compound; space group; case; functional; remark; ²⁷Al isotropic hyperfine coupling constant [MHz]; b(²⁷Al) = (A∥ − A_iso)/2 [MHz]
sapphire (Al₂O₃); -; substitutional indium on the aluminum site (In_Al), charge +1, spin 1/2, about C1 symmetry, nucleus: Al with 6 O at 1.85 to 1.97 Å, 3.33 Å from the atom with the most spin; DD-PBE0 on HSE06 geometries; the isotropic part lacks core polarization; -10.3; 0.69
wurtzite AlN; P63mc; Cl on N's site, charge +1, spin 1/2, about Cs symmetry, nucleus: Al with 4 N at 1.87 to 1.90 Å, 3.32 Å from the atom with the most spin; r²SCAN on HSE06 geometries; the isotropic part lacks core polarization; 43.9; 1.52